Simulation summary

Compound	System	Theory	Remark	Standard Gibbs energy change at 25 °C [kJ/mol]
aqueous conversion of [Y(C6H4O2)(H2O)7]⁺ (capped square antiprismatic, singlet, ligand bound by 2 phenolic O) to [Y(C6H4O2)(H2O)6]⁺ (dodecahedral, singlet, ligand bound by 2 phenolic O)	balanced by liquid water; ligand, in any protonation state: catecholate	PBE0-D3(BJ)/SMD//B3LYP-D4 with no outer waters	not checked against measurements	-22.6
the aqueous conversion of [MoOF(OH)3]⁻ (distorted square pyramidal, doublet) to [MoOF(OH)3(H2O)]⁻ (octahedral, doublet)	balanced by liquid water	ωB97M-V/SMD//B3LYP-D4 with no outer waters	not checked against measurements	15.4
aqueous conversion of [Fe(C3H4N2)(OH)(H2O)4]⁺ (octahedral, quintet, ligand bound by 1 ring N, protonated at ring N) to [Fe(C3H4N2)(OH)(H2O)3]⁺ (trigonal bipyramidal, quintet, ligand bound by 1 ring N, protonated at ring N)	balanced by liquid water; ligand, in any protonation state: pyrazole	PBE0-D3(BJ)/SMD//B3LYP-D4 with no outer waters	not checked against measurements	1.1
aqueous conversion of [La(OH)3(H2O)4] (roughly pentagonal bipyramidal, singlet) to [La(OH)3(H2O)2] (trigonal bipyramidal, singlet)	liquid water as the balancing species	PBE0-D3(BJ)/SMD//B3LYP-D4 with no outer waters	not checked against measurements	-22.2